Calculated properties

Sc3Ge2Se3 (I4/mmm) by DFT-PBEsol => volumetric mass density 5.38 g/cc, energy relative to the most stable decomposition products 18 meV/atom, Fermi-level density of states 0.32 per eV per atom
Ta2VO6 (P42/mnm) by Meep, on r²SCAN+U with the gap of HSE06 => WGP ER (λ = 193 nm) 38.0 dB, WGP transmission T (λ = 193 nm) 25 %
AuNa2As (Cmcm), temperature: 300 by r²SCAN+rVV10 => lattice thermal conductivity along the most conductive direction at 300 K (BTE, r2SCAN) 1.78 W m-1 K-1, mean κ_lat at 300 K with no phonon–isotope scattering (r2SCAN phonon BTE) 1.43 W m-1 K-1, τ_4ph⁻¹/τ_tot⁻¹ for heat-carrying modes (r2SCAN-BTE, T = 300 K) 13.9 %, r2SCAN BTE mean free path Λ50 at 50% thermal conductivity accumulation at 300 K 12.8 nm, lattice thermal conductivity κa at 300 K from r2SCAN BTE calculations 1.22 W m-1 K-1, lattice thermal cond. κ_latt ∥ b (T = 300 K, r2SCAN, Boltzmann eq.) 1.29 W m-1 K-1
In4Mg2Se3S5 (R3m) by r²SCAN+rVV10 => volumetric mass density 4.56 g/cc, energy relative to the most stable decomposition products 23 meV/atom, cohesive energy of the solid 3.68 eV per atom
PtBaP2O7 (Pnna) by r²SCAN+rVV10 => mean atomic volume 14.4 Å^3/atom
half-Heusler NiHfSi by DFT-r2SCAN => modulus of rigidity 97 GPa, elastic modulus (E) 244 GPa
In4P2Te3 (Imm2) by r²SCAN+rVV10 => bulk modulus B0 41 GPa
Sn6MgGe7Te14 (R3) by DFT-HSE06 => theoretical VBM–CBM gap 0.79 eV